rev-vdW-DF2 predicts that the band of the bend of OH bonded to two Al (the 2nd highest in wavenumber of 4 such; one mode per cell) at the reacting site after the step O-SiMe3* + AlMe3 → O-AlMe2* + SiMe4 (earlier: SiMe3(NMe2) binds at O-H and loses NMe2 as HNMe2) on hydroxyl-terminated α-Al2O3(0001) (15.3 μ-OH/nm²) (cell area 1.4 nm²) (remark: not checked against measurements; the product may have lower forms) has an IR band intensity per simulation cell (electric field along the surface normal) of 30 km/mol.
r2SCAN+rVV10 gives the band of the O-H stretch of weakly hydrogen-bonded OH bonded to Si (one mode per cell) at the reacting site after the step O-H* + Hf(MeCp)2Me(OMe) → O-Hf(MeCp)Me(OMe)* + MeCpH on Q³ α-cristobalite SiO2(101) surface (4.9 SiOH nm⁻²) (cell area 1.6 nm²) (remark: not checked against measurements; the product may have lower forms) an IR band intensity per simulation cell (electric field along the surface normal) of 0.4 km/mol.
rev-vdW-DF2 gives the band of the antisymmetric C-H stretch of CH3 bonded to N (mixed with the antisymmetric C-H stretch of CH3 bonded to C; the higher in wavenumber of 2 such; 2 modes per cell) at the reacting site after the step N-H* + Mo(NtBu)2(NMe2)2 → N-Mo(NtBu)2(NMe2)* + HNMe2 on β-phase Si3N4 (0001) surface with areal densities of 6.0 NH2/nm² and 6.0 NH/nm² (cell area 1.5 nm²) (remark: not checked against measurements; the product may have lower forms) an IR band intensity per simulation cell (electric field along the surface normal) of 7.0 km/mol.
rev-vdW-DF2 gives the band of the skeletal bend at N bonded to two C, Ge and Hf (mixed with the skeletal bend at Ge bonded to three Ge and N; skeletal bend at CH2 bonded to C and N; the 3rd highest in wavenumber of 3 such; one mode per cell) at the reacting site after the step Hf(NEtMe)4 → Hf(NEtMe)3* + NEtMe* on bare Ge(100), with buckled dimers (p(2×2)) (1.3 nm² cell) (remark: not checked against measurements; the product may have lower forms) an IR band intensity per simulation cell (electric field along the surface normal) of 0.1 km/mol.
rev-vdW-DF2 gives the band of the antisymmetric Mo-O stretch of O bonded to Mo (one mode per cell) at the reacting site before the step O-H* + O-MoO2Cl* → (O)2MoO2* + HCl (earlier: MoO2Cl2 binds at O-H and loses Cl as HCl) on fully passivated Si(100)-2×1 with one OH on each dimer atom along one side of the row and one H on each along the other (cell area 1.2 nm²) (remark: not checked against measurements) an IR band intensity per simulation cell (electric field along the surface normal) of 36 km/mol.
rev-vdW-DF2 gives the band of the symmetric C-H stretch of CH3 bonded to Pt (2 modes per cell) at the reacting site after the step Pt(MeCp)Me3 → Pt(MeCp)Me2* + Me* on pristine Ir(111) slab (cell area 1.0 nm²) (remark: not checked against measurements; other bonds also changed, which the equation doesn't show; the product may have lower forms) an IR band intensity per simulation cell (electric field along the surface normal) of 21 km/mol.
rev-vdW-DF2 gives the band of the bend of OH bonded to Ga and Hf (the lower in wavenumber of 2 such; one mode per cell) at the reacting site after the step O-HfCl3* + H2O → O-HfCl2(OH)* + HCl (earlier: HfCl4 binds at O-H and loses Cl as HCl) on amorphous InGaZnO4 with 6.9 OH per nm² (1.2 nm² cell) (remark: not checked against measurements; one small patch, and a learned potential made the glass; other bonds also changed, which the equation doesn't show; the product may have lower forms) an IR band intensity per simulation cell (electric field along the surface normal) of 0.5 km/mol.
rev-vdW-DF2 gives the band of the antisymmetric C-H stretch of CH3 bonded to three Mo (the higher in wavenumber of 2 such; one mode per cell) at the reacting site after the step AlMe3 → AlMe2* + Me* on pristine Mo(110) slab (cell area 1.1 nm²) (remark: not checked against measurements; the product may have lower forms) an IR band intensity per simulation cell (electric field along the surface normal) of 0.3 km/mol.
DFT-PBEsol gives the band of the bend of CH bonded to two C and Co (mixed with the C-C stretch of CH bonded to two C and Co; the 4th highest in wavenumber of 6 such; 2 modes per cell) at the reacting site after the step CoCp(CO)2 → Co(C5H5)(CO)* + CO* on pristine Rh(111) slab (cell area 1.0 nm²) (remark: not checked against measurements; the product may have lower forms) an IR band intensity per simulation cell (electric field along the surface normal) of 0.6 km/mol.
r2SCAN+rVV10 gives the band of the Mo-O stretch of O bonded to Mo (one mode per cell) at the reacting site after the step MoO2Cl2 → MoO2Cl* + Cl* on bare (10-10) surface of AlN (cell area 0.9 nm²) (remark: not checked against measurements; the product may have lower forms) an IR band intensity per simulation cell (electric field along the surface normal) of 0.7 km/mol.
rev-vdW-DF2 predicts that the band of the rock of GeH3 bonded to Si (mixed with the motion of the slab's own bonds; 4 modes per cell) at the reacting site after the step Ge2H6(g) → GeH3* + GeH3* (at the two atoms of one dimer (bare Si and bare Si)) on otherwise H-terminated Si0.5Ge0.5(001)-(2×1) (cell area 2.5 nm²) (remark: not checked against measurements; the product may have lower forms) has an IR band intensity per simulation cell (electric field along the surface normal) of 0.9 km/mol.
DFT-PBEsol gives the band of the rock of CH3 bonded to Si (mixed with the antisymmetric Si-C stretch of CH3 bonded to Si; the 3rd highest in wavenumber of 3 such; 2 modes per cell) at the reacting site after the step S-H* + SiMe3(NMe2) → S-SiMe3* + HNMe2 on ZB ZnS(110) at a coverage of 1 H2S per top-layer Zn (2/3 as H2S*, 1/3 as SH* + H*) (cell area 1.2 nm²) (remark: not checked against measurements; the product may have lower forms; rough, from few k-points) an infrared intensity per cell, sum of the two in-plane polarizations of 4.7 km/mol.